DFT results

[PBEsol] B2 FeCo: lattice parameter a = 2.803 Å, calculated density = 8.657 g cm⁻³, average nearest-neighbour interatomic distance = 2.427 Å, minimum interatomic distance = 2.427 Å; vs experiment: a = 2.86 Å (wairauite), density = 8.2 g/cm³ (wairauite)